DFT results

Task: estimate the r²SCAN result for an interstitial Si atom in cubic C (space group Fd-3m) (remark: this charge state isn't settled).
Answer: shortest Si–C bond length, q = 0 1.67 Å

Q: What does PBEsol on HSE06 geometries give for substitutional Cu on the Si site in α-quartz O2Si (charge 0, spin 3/2, about C2 symmetry, nucleus: Si with 4 O at 1.61 to 1.63 Å, 3.11 Å from the atom with the most spin, mean of 2 alike, the higher in isotropic coupling's size of 2 such)?
A: The Voronoi atomic spin population ρ is 0.007 electrons.

Q: What does harmonic transition-state theory on optB88-vdW//rev-vdW-DF2 give for the reaction Co(CH2CHCH2)* → Co(CH2CHCH)* + H* on Al/Co-terminated CoAl(110) (remark: the same calculation in rev-vdW-DF2 missed its lab check on barriers)?
A: The common logarithm of the rate constant of the back reaction in s⁻¹ per site, at 300 °C and unit coverages is 9.0.

Task: estimate the HSE06-D3(BJ)//r2SCAN+rVV10 result for the etch step F2(g) → F (on a further Si) + F (on the site's own Sn and its neighbour Si), with the surface's Sn-Si parted (the first reaction of F2 near the Sn-Si back bond of (*Si)2(*SiH)SnH; Sn in place of the reacting Si atom) on Si(100)-(2×1):H with one H per dimer atom (A_cell = 1.18 nm²) (remark: its k-points omit Γ, so the gap may be too wide).
Answer: calculated band gap of the thin slab before the reaction step, including surface states 2.08 eV, E_HOMO − E_vac of the slab before reaction -5.39 eV, vacuum-aligned LUMO level of the starting slab -3.31 eV and calculated E_gap (thin slab, incl. surface states, products adsorbed) 1.46 eV